Calculated properties

Compound & Symmetry & System & experimental value & Theory & Result \\
\hline
SnS2 & R-3m & Ti substituting for Sn (site 1 of 2), 1 in 12 & undoped SnS2 (berndtite, P-3m1): band gap = 2.1 eV & CAM-B3LYP & theoretical largest energy gap near the Fermi level 3.999 eV; theoretical energy of the lowest unoccupied state relative to the highest occupied state 3.999 eV \\
(100) AgNbSe3 surface & Cmcm, #63 & 6.9 Å film & - & HSE06 & electron affinity χ 4.9 eV \\